DFT results

Within DFT (PBEsol), LaY2NC2 (P-3m1) is found to have a density of states within about 0.2 eV of the Fermi level of 1.087 states/eV per atom.
intermetallic TiPt₂Ni (I4̄m2) was studied in N12, where its density of states within about 0.2 eV of the Fermi level equals 0.710 states/eV per atom and its mean Fermi velocity equals 2.599 10⁵ m/s.
Ag (Fm-3m) (+1.6% uniaxial strain along [111]) was studied in HSE06 hybrid DFT, where its density of states within about 0.2 eV of the Fermi level equals 0.234 states/eV per atom and its mean Fermi velocity equals 16.18 10⁵ m/s.
Zr2AgGa (P4/mmm) was studied in r2SCAN meta-GGA, where its density of states within about 0.2 eV of the Fermi level equals 0.819 states/eV per atom and its mean Fermi velocity equals 3.852 10⁵ m/s.
hafnium aluminum silicide (HfAl₂Si) (Cmcm) was studied in DFT (PBEsol), where its density of states within about 0.2 eV of the Fermi level equals 0.274 states/eV per atom.
Zr₃Ta₃CN₂ (P3m1) was studied in r2SCAN meta-GGA, where its density of states within about 0.2 eV of the Fermi level equals 0.500 states/eV per atom.
RuGe₂Al₆ (P6̄2m) was studied in DFT (PBEsol), where its density of states within about 0.2 eV of the Fermi level equals 0.276 states/eV per atom.
zirconium tantalum tin sulfide (ZrTaSnS₆) (P3m1) was studied in rVV10, where its density of states within about 0.2 eV of the Fermi level equals 0.306 states/eV per atom, its shear modulus (Hill average) equals 24.64 GPa, its Young's modulus (Hill average) equals 61.55 GPa, its elastic constant C11 equals 132.1 GPa, its elastic constant C12 equals 33.16 GPa and its elastic constant C13 equals 13.28 GPa.